Formula; Space group; Case; Theory; Result; measured
monoclinic Li₂V₆O₁₃; C2/m, No. 12; double counting: fixed, bands: r2scan, kelvin: 600; r2SCAN+DMFT at 600 K with a fixed double counting, paramagnetic; "DMFT bandgap Eg in the PM phase 0.0 eV; largest persistent on-site moment along one axis in the paramagnetic DMFT solution 1.22 μ_B; largest unscreened (instantaneous) local moment along one axis within DMFT 1.77 μ_B"; -
TiNiSi-type MnNiGe; -; -; PBEsol+DMFT at 600 K with a fixed double counting, paramagnetic; "DMFT bandgap Eg in the PM phase 0.0 eV; largest unscreened (instantaneous) local moment along one axis within DMFT 3.38 μ_B; largest persistent on-site moment along one axis in the paramagnetic DMFT solution 3.14 μ_B"; -
cubic Co₂₅Al₄; I4̄3m, No. 217; -; r2SCAN+DMFT at 600 K with a fixed double counting, paramagnetic; "DMFT bandgap Eg in the PM phase 0.0 eV; largest unscreened (instantaneous) local moment along one axis within DMFT 1.57 μ_B; largest persistent on-site moment along one axis in the paramagnetic DMFT solution 0.85 μ_B"; -
Chevrel-phase SnMo₆Se₈; -; -; PBEsol+DMFT at 600 K with a fixed double counting, paramagnetic; "DMFT bandgap Eg in the PM phase 0.0 eV; DMFT quasiparticle mass enhancement m*/mb 1.11; DMFT Sommerfeld coefficient Cel/T per formula unit 16.2 mJ/(mol K²); largest unscreened (instantaneous) local moment along one axis within DMFT 1.72 μ_B; largest persistent on-site moment along one axis in the paramagnetic DMFT solution 0.10 μ_B"; band gap = 0 eV (PbMo6S8 type, a metal, no gap)